First-principles data

HSE06 hybrid DFT predicts that the N_i^{0} defect in tetragonal In3GaN4 (space group P-4m2) (pure-element reservoirs, 32-atom supercell) (remark: doubtful: it includes the strain energy of another functional's geometry) has a defect formation enthalpy ΔH_f of 4.0 eV.
OFR2 gives the Ti_Rh^{0} defect in tetragonal TiRhCo2 (space group P4/mmm) (pure-element reservoirs, 32-atom supercell) (remark: doubtful: it includes the strain energy of another functional's geometry) a defect formation enthalpy ΔH_f of 0.4 eV.